First-principles data

r²SCAN+rVV10 predicts that the etch step (*Ge)SiF3 + HF(g) → *GeH + SiF4(g) (HF breaking the last Si-Ge back bond; once the site has reacted with 2 F2) on Si0.5Ge0.5(100)(2×1) with one F per dimer atom (at a site where one Si atom starts bonded to F at 1.56, F at 1.59, F at 1.59, Ge at 2.36 Å, 1.22 nm² cell) (remark: one random arrangement of the alloy; other bonds change too) has a ZPVE correction to ΔE_rxn (separated products relative to separated reactants) of 0.01 eV.
r²SCAN+rVV10 predicts that the reaction Br* + H* → HBr(g) (recombinative desorption) at two neighbouring top atoms (Si-Br and Si-H) on otherwise H-passivated 4H-SiC (0001) surface (0.98 nm² cell) has a zero-point correction to the reaction energy (to the separated products) of -0.12 eV.